Calculated properties

[LDA] a (001) superlattice of perovskite BaTiO3 and BaSnO3, 2 and 2 cation planes in turn, stress-free, space group Amm2, pseudocubic axes a ≤ b, single domain at 0 K and fixed strain (remark: the same calculation in r2SCAN+rVV10 missed its lab check; its symmetry isn't settled): secant permittivity along the layer normal between ±1 MV/cm = 30.4, dielectric polarisation induced along the layer normal by a 1 MV cm⁻¹ field = 2.61 μC cm⁻², stored energy density U at 1 MV/cm along the stacking direction = 1.30 J/cm³
[r²SCAN ΔSCF on r²SCAN+rVV10 geometries] bare a-Al2O3, surface Al atom (bonded to 3 O, and to C of the adsorbate; 0.2 Å below the adsorbate-free surface's top heavy atom) beside reacted GaMe3 (split into C2H6Ga (on O) and CH3 (on Al)), surface coverage 0.90 nm⁻² (remark: its lab check passed, but had no case like this; one small patch, and a learned potential made the glass; its calibration, in a metal, may not carry over; other products may be lower): EB(Al 2p3/2) (adsorbate-free surface E_vac = 0, calibrated to one experimental line) = 79.00 eV
[harmonic transition-state theory on rev-vdW-DF2] Ti(N(CH3)2)4* → Ti(N(CH3)2)3* + N(CH3)2* on Si-terminated C54-TiSi2(111) with 13.2 H nm⁻² preadsorbed, cell cross-section 1.82 nm^2 (remark: this method missed its lab check on clean surfaces' barriers; the layer has a lower arrangement that the search missed; the surface itself rearranges; counts from the reactant's rearranged layer; the top may be too high, as its layer is in a higher form than the reactant's; the search may have missed a lower arrangement of the layer; may include a further rebuilding of the surface; any barrier to entering the layer is left out; may be too fast, as any rise to the separated fragments isn't counted): log10 of the reactive sticking coefficient at 300 °C, neglecting site blocking by the layer = -9.2
[LAK on r²SCAN geometries] low-density amorphous structure of InGaZnO4 at 4.75 grams per cubic centimetre, H atom (neighbours In at 1.76 Å (which has 3 O), In at 2.37 Å (4 O); nearest O at 2.40 and 2.79 Å) at an O vacancy holding one H (charge 0; as H on metal; the missing O was bonded to 3 In; nearest metals In at 2.2 Å, In at 2.3 Å, In at 2.4 Å, Zn at 3.2 Å and In at 3.7 Å) (remark: not checked against measurements; a learned potential made the glass; it may ionize in a larger cell; this form is never the stable one in HSE06): A_iso(¹H) = 15.8 MHz, A_min(¹H) (hyperfine principal value of smallest magnitude) = 13.8 MHz, A_mid(¹H) (hyperfine principal value of intermediate magnitude) = 15.0 MHz, principal ¹H hyperfine coupling constant of greatest magnitude = 18.7 MHz
[DD-RSH-CAM] cubic BAs, Au(i) center (remark: a lower state may be missing; a charge may not be stable; unreliable, as a larger cell changes the relaxation energy greatly; this method missed its lab check on levels): Franck–Condon shift for hole capture at charge 0 = 0.36 eV, average vibrational quantum for hole capture by a center of charge 0 = 22 meV
[r²SCAN+rVV10] pristine InP(110), band of the antisymmetric C-H stretch of CH3 bonded to Si (6 modes per cell) at the reacting site after the step SiMe3(NMe2) → SiMe3* + NMe2*, supercell cross-section 1.5 nm² (remark: the product may have lower forms): average length of the stretching bonds = 1.095 Å, bond-parallel Cartesian force constant k∥ between the two bonded atoms = 29.9 eV/Å²
[r²SCAN] Al3Sc [Pm-3m], L12 structure, confined uniaxial strain perpendicular to (100), laterally clamped cell (remark: not checked against measurements; approximate; only a few wavevectors were tested): ideal strength (true stress, limited by phonon instability) = 16.0 GPa, nominal tensile strain at the onset of instability = 13.2 %
[HSE06 (partly with r²SCAN force constants) + T-matrix and Boltzmann transport] wurtzite GaN, Ta(i) center, q = +3, without phonon-carrier scattering, orientational average (remark: the same calculation in r2SCAN missed its lab check on dopants that give free carriers; the defect's scattering is probably a little low; rough, as it's largely extrapolated to long waves; rough, as a distortion around the defect is nearly unstable): phonon heat conductivity for 1 × 10²¹ defects per cubic centimeter at 300 K = 9.78 W/(m K)
[r²SCAN] cubic Sc2O3 [Ia-3], Br on O's site: no. of unpaired e⁻ (charge +5) = 0.0, no. of unpaired e⁻ (charge +2) = 1, no. of unpaired e⁻ (charge +1) = 0.0, no. of unpaired e⁻ (charge 0) = 1, no. of unpaired e⁻ (charge -1) = 0.0, Br local moment for q = +2 (PAW sphere) = 0.21 μB
[LAK on r²SCAN geometries] GaN (P63mc) with As on 2.78% of the N sites (1.2×10²¹ cm⁻³), periodic array of neutral dopants, at the undoped r2SCAN lattice, no spin-orbit coupling (remark: not checked against measurements): number of free charge carriers in the host bands per impurity atom = 0.00
[PBEsol on HSE06 geometries] zincblende GaAs [F-43m], (V(As)–Ga(As)) defect complex, charge 0, spin 1/2, about C1 symmetry, nucleus: Ga with 3 As at 2.43 to 2.51 Å and 1 Ga at 2.48 Å, 2.48 Å from the atom with the most spin (remark: the isotropic part lacks core polarization): ⁶⁹Ga isotropic hyperfine coupling = 404 MHz, Ga-69 dipolar hyperfine constant A_dip (A∥ = A_iso + 2A_dip) = 30.8 MHz
[transition-state theory on PBEsol with r²SCAN+rVV10's prefactor] Cl adatom on Ir(100) (remark: the same calculation in r2SCAN+rVV10 missed its lab check on barriers; only a scale, as the barrier is under 3 kT): adatom hop rate per path along the easy diffusion direction at 400 °C = 4.7e+11 s⁻¹
[HSE06 on r²SCAN geometries] a-InGaO (In:Ga = 2:1), Ga atom (bonded to 4 O; 3.45 Å from the defect) at an O vacancy holding one H (charge +1; as H on metal; the missing O was bonded to 2 In and 2 Ga; nearest metals Ga at 1.8 Å, Ga at 2.6 Å, In at 2.7 Å, Ga at 3.5 Å and Ga at 3.5 Å) (remark: such values missed their lab check; a learned potential made the glass; includes a lasting rearrangement of the glass): gallium-71 quadrupolar coupling C_Q = 15.2 MHz
[rev-vdW-DF2] Ti dopant at the coincidence-site-lattice interface between Mo(110) and two stacked graphene sheets, one solute atom per 1.12 nm², matched at 16:22 surface cells, rotated by 6.2°, graphene strained by -0.1% and -2.6% (remark: not checked against measurements; an idealized interface, with no sites tried inside the graphene): segregation energy at the most stable site, relative to a substitutional site in bulk Mo (negative = favorable segregation) = -0.52 eV
[transition-state theory on rev-vdW-DF2//r²SCAN+rVV10] (101) surface of α-cristobalite SiO2 with a single-silanol density of 4.9 nm⁻², etch step (*O)2GeF2 + HF(g) + H2O(g) → (*O)GeF3 + *OH + H2O(g) (HF breaking the Ge-O back bond, with H2O as the proton's relay; once the site has reacted with 1 HF; Ge in place of the reacting Si atom), supercell cross-section 1.63 nm² (remark: r2SCAN+rVV10 missed its lab check on barriers; the products lie above the transition state; the saddle may be that of another motion): log base 10 of the per-second reaction rate constant of the adsorbed species at 25 °C = -3.3, log base 10 of the per-second reaction rate constant of the adsorbed species at 250 °C = 3.6, log base 10 of the per-second reaction rate constant of the adsorbed species at 600 °C = 7.4
[r²SCAN ΔSCF on r²SCAN+rVV10 geometries] bare monoclinic HfO2(001), O atom (bonded to Ru) of intact adsorbed RuO4, coverage 0.95 per nm² (remark: not checked against measurements; the surface is metastable, as it has a lower form; a bond of the surface opens; less sure, as electrons probably drifted into a level that the hole pulls down): O 1s core-level shift (CLS) from the line of O bound to Ru in gas-phase RuO4 = -1.51 eV, final-state relaxation contribution to the O 1s chemical shift from oxygen bonded to ruthenium in the free RuO4 molecule = -2.12 eV
[r²SCAN+rVV10] adsorbate-free β-Si3N4(0001), F atom (bonded to Si, and to Si of the surface; one of 2 alike) of intact adsorbed SiF4, surface coverage 0.67 nm⁻² (remark: the surface is metastable, as it has a lower form; partly dissociated, with a bond stretched by over 18%; at best metastable, as a reacted form is lower): d_F-Si = 1.87 Å, r(F_ads–Si_surf) = 1.73 Å, vertical distance above the highest heavy atom of the adsorbate-free surface = 1.2 Å
[r²SCAN] clean Si(100)-p(2×2) buckled-dimer surface after addition of 5.1 H atoms per nm², recoil ejection of H from the surface, H recoil perpendicular to and away from the surface, outermost site, 1 H–Si surface bond, cell area 1.18 nm², 0 K: length of the H-Si bond anchoring it to the surface prior to recoil = 1.49 Å, Bader effective charge of the struck hydrogen atom before momentum transfer = -0.61 e
[DD-PBE0 on HSE06 geometries] h-BN [P63/mmc], Mg on B's site next to a vacancy of N, at the measured lattice, charge -1, spin 1/2, about Cs symmetry, nucleus: N with 3 B at 1.46 to 1.55 Å, 1.55 Å from the atom with the most spin, mean of 2 alike: isotropic part of the nitrogen-14 hyperfine tensor = -1.60 MHz, ¹⁴N anisotropic hyperfine constant b (A∥ = a + 2b) = 1.20 MHz, e²Qq/h (¹⁴N) = 1.16 MHz, site spin magnetisation (Voronoi-cell integration) = 0.019 electrons
[r²SCAN+rVV10//rev-vdW-DF2] dissociation of adsorbed MoO2 into adsorbed MoO and O on C-precovered Mo(110) (7.1 C atoms per nm²), cell cross-section 1.12 nm^2 (remark: the same calculation in rev-vdW-DF2 missed its lab check on clean surfaces' barriers; the surface itself rearranges; the layer rearranges into a higher form than its reference, and a lower one may exist; the layer rearranges into a lower form than its reference; the layer has a lower arrangement that the search missed; the search may have missed a lower arrangement of the layer; may include a further rebuilding of the surface): activation energy of the reverse reaction from the separately adsorbed products = 2.26 eV
[HSE06] 4H-SiC [P6_3mc], complex of a substitutional vanadium impurity at the Si site and a substitutional Cl impurity at the C site, 4H, charge -1, S = 3/2, hexagonal C and Si sites, approx. Cs symmetry: total net spin on carbon atoms = 0.19 electrons, total net spin on chlorine atoms = 0.09 electrons, total net spin on silicon atoms = 0.36 electrons, total net spin on vanadium atoms = 2.36 electrons
[r²SCAN+rVV10//rev-vdW-DF2] cleavage of nitrogen from surface-bound CH2N(CH2)CH2CH2N, with CH2CH2N(CH2)CH2 and N both staying adsorbed, on Ni2Al3(10-11) terminated by aluminum (remark: the same calculation in rev-vdW-DF2 missed its lab check): intrinsic activation energy of the surface step, from the adsorbed reactant = 1.25 eV
[r²SCAN] beta-Ga2O3 [C2/m], Be on Ga's site next to Li on Ga's site, in its lowest form at each charge (remark: not checked against measurements): defect relaxation volume in charge state -1 at EF = E_VBM = 0.0 Å³, relaxation volume ΔV_rel of the -1 charge state, Fermi energy at the conduction band edge = -7.2 Å³, strain derivative of the defect formation energy, dE_f/dε, for biaxial tension in the (001) plane, q = -1, EF at the VBM = 2 meV/%, formation energy change per unit tensile strain under [100] uniaxial stress, q = -1, EF at the valence band maximum = 11 meV/%
[rev-vdW-DF2] pristine Ru(0001), band of the umbrella of CH3 bonded to Ru and Si (2 modes per cell) at the reacting site after the step SiHMe3 → SiMe3* + H*, supercell cross-section 1.0 nm² (remark: not checked against measurements; the product may have lower forms): IIR per cell (E ⊥ surface) = 1.7 km/mol
[B2GP-PLYP-D3(BJ)//ωB97X-D3(BJ)] gas-phase dissociative ionization e⁻ + CoCp(vtms) → Co(vtms) + Cp⁺ + 2 e⁻, vtms: vinyltrimethylsilane (remark: not checked against measurements; spin-contaminated; a ground state's spin is unsure): thermodynamic energy threshold E_thr at 0 K = 12.46 eV
[RPBE + harmonic transition-state theory on rescaled r²SCAN geometries and vibrations] TiAlN2 [I4_1/amd], S diffusing interstitially, ground state S_N with the N atom pushed out, slow axis [001] (remark: not checked against measurements; the small cell strains the interstitial, raising its energy; the small cell strains the saddle, raising its energy; one saddle of the network is mostly a move of host atoms, with an assumed prefactor; a lower path may have been missed; most of the impurity would be trapped at vacancies, so a measured diffusivity would be lower): log10 of the diffusion coefficient in m²/s at 100 °C = -52.6, log10 of the diffusion coefficient in m²/s at 400 °C = -32.0, log10 of the diffusion coefficient in m²/s at 800 °C = -22.5, apparent activation energy of the diffusion coefficient at 400 °C = 3.41 eV, log10 D0 (D0 in m²/s, T = 400 °C) = -6.4
[r²SCAN+rVV10] GeSe2 in non-crystalline form, reaction Ge-Se + NH3 → Ge-NH2 + H-Se of one molecule with one Ge-Se bond, molecular precursor state at one 101° Ge–Se–Ge bridge selected for a low transition state, bond to be broken 2.37 Å, 4 Se on the attacked Ge, 2 Ge on the leaving Se (remark: a learned potential made the glass): leaving-group distance d(Ge–Se_lg) at the attacked Ge = 2.43 Å, d(Ge–N) between the attacked atom and the N from the molecule = 2.21 Å, separation of the migrating hydrogen from the molecule-derived nitrogen = 1.02 Å, r(leaving Se···transferred H) = 3.29 Å
[rev-vdW-DF2 on r²SCAN+rVV10 geometries] CaMgSi2O6 in non-crystalline form, reaction Si-O + NH3 → Si-NH2 + H-O of one molecule with one Si-O bond, lowest among the bonds of this kind examined (remark: barely checked against measurements; a learned potential made the glass; probably about 0.2 eV too low, to judge by coupled cluster on molecules; the search is unsure in glasses with a metal): saddle-point energy (isolated molecule + pristine glass taken as zero) = 1.15 eV
[r²SCAN with half a core hole] amorphous indium gallium zinc oxide with an atomic ratio of In:Ga:Zn = 2:3:1, O atom (of a hydroxyl; neighbours In at 2.20 Å (which has 6 O), In at 2.22 Å (6 O); H at 0.974 Å; 0.97 Å from the defect) at interstitial H (charge +1; as a hydroxyl; nearest metals Ga at 2.6 Å, In at 2.7 Å, In at 2.7 Å, Zn at 3.2 Å and Ga at 3.2 Å), broadening = 1 eV, energy calibrated to expt. ZnO peak (remark: such values missed their lab check; a learned potential made the glass; includes a lasting rearrangement of the glass): O K-edge absorption onset at a cross section of 0.25 Mb = 533.36 eV, centre of gravity of the oxygen K-edge X-ray absorption spectrum over 528–548 eV = 539.59 eV, energy of the 1st of 2 peaks in the oxygen K-edge X-ray absorption spectrum = 534.8 eV, energy of the 2nd of 2 peaks in the O K-edge XANES = 538.4 eV
[harmonic transition-state theory on r²SCAN+rVV10//rev-vdW-DF2] reaction Ru(acac)2(CO)2* → Ru(CH3C(O)CC(CH3)O)(acac)(CO)2* + H* on Al-terminated RuAl(100) precovered with 4.3 C2H5 per nm², 1.61 nm² cell, acac: acetylacetonate (remark: the same calculation in rev-vdW-DF2 missed its lab check on clean surfaces' barriers; any barrier to entering the layer is left out; may be too fast, as any rise to the separated fragments isn't counted): log10 of the reactive sticking coefficient at 300 °C, neglecting site blocking by the layer = 0.0
[r²SCAN] a-GaZnO (Ga:Zn = 5:1), O atom (bonded to 2 Ga and 1 Zn at 1.86 to 2.01 Å), pristine structure from quench run 8 (remark: such values missed their lab check; a learned potential made the glass; the sign means little, as η is near 1): ¹⁷O C_Q = 4.48 MHz, quadrupolar asymmetry parameter ηQ = 0.93
[HSE06-D3(BJ)//r²SCAN+rVV10] fluorinated m-HfO2(-111) with 18.3 F/nm², reaction Hf(hfac)2* + 2 F* → Hf vacancy + HfF2(hfac)2(g) at a top Hf atom (originally bonded to 6 F; already out on the surface, 6.3 Å from its lattice site), surface: rebuilt, cell area: 1.31 nm² (remark: not checked against measurements; crowded by its periodic images; the surface has many rebuilt forms, and lower ones may exist; the surface is metastable, as it has a lower form): desorption energy of the etching product = 3.28 eV